When the homogeneous gas reaction Hf(CH$_{3}$O)$_{4}$ + CH$_{3}$ → Hf(CH$_{3}$O)$_{3}$(HCHO) + CH$_{4}$ (abstraction route) is calculated with r2SCAN-D4//ωB97X-D3(BJ) (remark: the same calculation in ωB97M-V missed its lab check on transition metals' reaction enthalpies), the H(products) − H(reactants) at 298 K is -47.0 kJ mol⁻¹. We ran r2SCAN+rVV10 on a gain peak (mostly the umbrella of CH3 bonded to C; the 3rd highest in wavenumber of 3 such) in the infrared difference spectrum (after less before, reacting groups only, field normal to the surface, 20 cm-1 line width) of the step ZnEt2 → ZnEt* + Et* on bare Mo(110) (1.1 nm² cell) (remark: such values missed their lab check in r2SCAN+rVV10; the product may have lower forms) and found that its harmonic frequency is 1388 1/cm. When the recoil ejection of H from the surface of rearranged form of amorphous HfO2 with F, then modified (added HF: 5.0 per nm²) (H bonded to 1 surface F atom and 2.36 Å lower than the highest atom, initial velocity along the outward normal, 1.19 nm² supercell, T = 0 K) is calculated with PBEsol on r2SCAN geometries (remark: not checked against measurements; a learned potential made the glass), the neutral H removal energy at frozen geometry is 6.17 eV. When S on C's site next to interstitial H in C [Fd-3m] (net spin 1 μB at charge 0 and 0 μB at charge -1) is calculated with HISS (remark: this method missed its lab check), the acceptor ionization energy (−/0) is 5.90 eV and the acceptor level (−/0) below E$_{c}$ is 0.12 eV. We ran optB86b-vdW on r2SCAN geometries on dissolved Si in HfB$_{2}$ [P6/mmm, No. 191] (chemical potentials bounded by the elemental phases or spontaneous vacancy formation, competing compounds not considered) (remark: the same calculation in r2SCAN missed its lab check; may not be converged with the cell's size; this route is in doubt) and found that its equilibrium activation energy for diffusion by the Hf vacancy mechanism, relative to its most stable site (Hf-rich limit) is 13.46 eV and its equilibrium activation energy for diffusion by the Hf vacancy mechanism, relative to its most stable site (B-rich limit) is 5.65 eV. We ran RPBE ΔSCF on r2SCAN+rVV10 geometries on an O atom (bonded to O, and to 2 Cu of the surface; one of 2 alike) of intact adsorbed O2 on pristine Cu(100) (coverage = 0.99/nm2) (remark: not checked against measurements) and found that its O 1s BE shift from O with 2 bonded H neighbors in H$_{2}$O vapor (WF of the adsorbate-free surface added) is -5.04 eV. When HfS$_{2}$ [P$\bar{3}$m1, No. 164] (1T polytype, uniaxial tension along [0001], all other stress components relaxed) is calculated with r2SCAN+rVV10, the smallest hafnium–sulfur separation at maximum stress between atoms that were neighbours at zero strain is 2.54 Å and the length of the longest original Hf–S bond at the stress maximum is 2.54 Å. We ran DD-r2SCAN on N substituting for O (N$_{O}$) in HfSiO$_{4}$ [I4$_{1}$/amd, No. 141] (spin magnetic moments of 0 and 1 μB in charge states +5 and +4, respectively, metastable in charge state +4) (remark: it has rearranged away from the named sites; the same atoms are lower as another defect; a lower electronic state was found; an unsure charge correction; such values missed their lab check) and found that its E$_{em}$ for electron capture at q = +5 (vertical, if radiative) is 5.47 eV and its vertical excitation energy from the VBM to the defect level, initial charge state +5 is 3.12 eV. When an O atom (bonded to 5 Zn at 1.99 to 2.34 Å) in amorphous ternary oxide containing gallium and zinc in a mole ratio of 1 to 5 (sample 5, generated by quenching, no defect introduced) is calculated with HSE06 on r2SCAN geometries (remark: such values missed their lab check; a learned potential made the glass), the ¹⁷O C_Q is -1.14 MHz. When Ag interstitial migration in m-ZrO$_{2}$ (path: the lowest for long-range travel, charge +2) is calculated with GGA-PBEsol (remark: a rival form or path lies close; the supercell may bias an open shell's anisotropy; not checked against measurements), the ΔP$_{min}$, lowest principal value of the transition-state elastic dipole tensor less the orientational average of the ground-state one (P > 0 for expansion) is 9.6 eV, the middle eigenvalue of ΔP = P$_{saddle}$ − ⟨P$_{ground}$ state⟩, with ⟨ ⟩ the average over orientations (positive for lattice expansion) is 11.3 eV and the largest principal value of the saddle-point elastic dipole tensor relative to the orientationally averaged ground-state dipole tensor (positive for lattice expansion) is 19.3 eV. When HfO$_{2}$ in the polar orthorhombic (Pca2₁) phase with anion-site C (1.56%) and compensating vacancies on 1.56% of the O sites (shift-across path via Pbcm (O crosses the cation planes), homogeneous reversal, Hf$_{32}$CO$_{62}$ cell, zero stress) is calculated with r2SCAN meta-GGA (remark: not checked against measurements), the energy barrier for polarization reversal is 201.2 meV per formula unit, the ΔE(reversed − initial), same dopant site occupancy is 0.1 meV per formula unit and the P$_{s}$ along c (ΔP/2) is 75.1 μC/cm2. We ran rev-vdW-DF2//r2SCAN+rVV10 on the etch step *NH2 + *NH → *N + NH3(g) (NH3 forming from NH2 and a neighbouring NH; once the site has reacted with 3 HBr) on clean GaN(10$\bar{1}$0) surface (A$_{cell}$ = 0.99 nm²) (remark: not checked against measurements; a better way to the gas may need less; includes a rearrangement after desorption) and found that its desorption energy of the gas-phase product is 1.14 eV. We ran r2SCAN meta-GGA on a Ga atom (bonded to 4 O; 2.92 Å from the defect) at interstitial H (charge -1; as H on metal; nearest metals Zn at 1.6 Å, Zn at 1.7 Å, Zn at 2.3 Å, Zn at 2.5 Å and Ga at 2.9 Å) in amorphous ternary oxide containing gallium and zinc in a mole ratio of 1 to 2 (remark: not checked against measurements; a learned potential made the glass; usually not the lowest form at this charge; without the cell's charged background, about 0.2 eV higher per unit of positive charge; with the core hole its sign may differ) and found that its Ga 1s binding energy shift in the initial-state approximation, relative to the Ga mean in the pristine film is -0.48 eV and its ΔE$_{B}$(Ga 1s, initial state) with respect to the same site in the defect-free cell is -0.15 eV. We ran LAK on r2SCAN geometries on a Ga atom (bonded to 4 O; 2.88 Å from the defect) at interstitial H (charge -1; as a hydroxyl; nearest metals Zn at 2.3 Å, Zn at 2.5 Å, Zn at 2.5 Å, Zn at 2.6 Å and Ga at 2.9 Å) in non-crystalline In–Ga–Zn oxide with [In]:[Ga]:[Zn] = 1:1:4 (remark: such values missed their lab check; a learned potential made the glass; it may ionize in a larger cell; metals trap two of the electrons, and in HSE06 such forms are almost never as stable as charge +1; includes a lasting rearrangement of the glass) and found that its C_Q(⁷¹Ga) is 26.9 MHz. When CHCHCHC(ads) → CCHCHC(ads) + H(ads) on tetragonal MoSi$_{2}$(110) (Mo/Si termination) is calculated with harmonic transition-state theory on RPBE//rev-vdW-DF2, the log10 of the forward rate constant in s⁻¹ at 200 °C is 4.2, the log10 of the forward rate constant in s⁻¹ at 300 °C is 5.8, the log10 of the forward rate constant in s⁻¹ at 400 °C is 6.9 and the log₁₀(k_−1/s⁻¹), reverse step, per site with θ = 1 for each reacting adsorbate, T = 300 °C is 6.3. When N on As's site at the perfect screw dislocation in GaAs [F-43m] (Burgers vector 1/2⟨110⟩, line along ⟨110⟩, core structure: glide set, reconstructed with a double period, one defect per 16.0 Å of line) is calculated with HSE06 on r2SCAN geometries (remark: the same calculation in r2SCAN missed its lab check in Si), the defect–dislocation binding energy at E$_{F}$ = E$_{V}$ + 0.17 eV, positive for attraction is 0.80 eV and the defect–dislocation binding energy at E$_{F}$ = E$_{V}$ + 1.16 eV, positive for attraction is 1.33 eV. We ran rev-vdW-DF2 on the surface reaction OCCH$_{2}$CO_ads → CH$_{2}$CO_ads + CO_ads over Ir(100) and found that its d$_{TS}$(C–C) of the breaking bond is 2.15 Å, its absolute value of the transition-state imaginary frequency, frozen slab is 400 1/cm, its total net Bader charge of the adsorbed species in the TS geometry is -0.49 e and its ZPE correction to E$_{a}$,fwd is -0.07 eV. When gaseous Ni(MeCp)(allyl) (name: (allyl)(methylcyclopentadienyl)nickel) is calculated with G0W0@ωB97X-D3(BJ)//ωB97X-D3(BJ) (remark: not checked against measurements), the binding energy of occupied level 1 counted down from the HOMO, degenerate levels counted once is 6.9 eV, the binding energy of occupied level 2 counted down from the HOMO, degenerate levels counted once is 7.8 eV, the binding energy of occupied level 3 counted down from the HOMO, degenerate levels counted once is 8.1 eV, the binding energy of occupied level 4 counted down from the HOMO, degenerate levels counted once is 8.3 eV, the binding energy of occupied level 5 counted down from the HOMO, degenerate levels counted once is 9.1 eV and the binding energy of occupied level 6 counted down from the HOMO, degenerate levels counted once is 9.4 eV. When Ta substituting for Sb (Ta$_{Sb}$) in BiSbTe$_{3}$ [P2/m, No. 10] (chemically ordered alloy) is calculated with r2SCAN+rVV10, the net atomic charge of Ta from Bader analysis, defect charge state +2 is 1.53 e, the net atomic charge of Ta from Bader analysis, defect charge state +1 is 1.42 e and the net atomic charge of Ta from Bader analysis, defect charge state 0 is 1.30 e. When an ordered monolayer of the alcohol C10H5F17O (R-OH → RO* + H*, R = 1H,1H,2H,2H-perfluorodecyl, H* on a surface anion) on uncoated beta-Ga$_{2}$O$_{3}$(010) is calculated with rev-vdW-DF2 (remark: this kind of calculation missed its lab check; at one density or more, includes a rearrangement of the surface), the grafting density σ with the lower energy per molecule (tested at 1.46 and 2.91) is 1.46 molecules/nm². We ran r2SCAN meta-GGA on K substituting for Ti in Ti3SiC2 (titanium carbosilicide) [P63/mmc] (most stable of the symmetry-inequivalent sites) (remark: not checked against measurements) and found that its K impurity formation energy, referenced to bulk K and bulk Ti is 5.98 eV. When *CH$_{2}$CCH$_{2}$ → *CH$_{2}$CCH + *H over Co(0001) is calculated with r2SCAN+rVV10//rev-vdW-DF2 (remark: the same calculation in rev-vdW-DF2 missed its lab check; the program warned about an electronic state; the saddle is mainly another motion than the bond's breaking), the transition-state energy relative to the adsorbed reactant is 0.19 eV. We ran rev-vdW-DF2//r2SCAN+rVV10 on the reaction Si-H* + Co(iPr-amd)2 → Si-Co(iPr-amd)* + HiPr-amd (ligand exchange on a hydrogen-ended surface; iPr-amd = N,N'-diisopropylacetamidinato) on Si(100)-(2×1):H, one H per surface dimer atom (in-plane supercell area 1.18 nm²) (remark: not checked against measurements; a structure isn't fully relaxed; crowded by its periodic images) and found that its E$_{TS}$ relative to separated reactants is -0.15 eV. We ran HSE06 on r2SCAN+rVV10 geometries on cubic zinc-blende GaN with 8.33% of the cations substituted by Li and 16.7% by Ti (0 GPa, Ga$_{36}$Ti$_{8}$Li$_{4}$N$_{48}$ quasirandom supercell, single configuration) (remark: this method missed its lab check) and found that its theoretical bandgap (counting any defect levels) is 1.51 eV.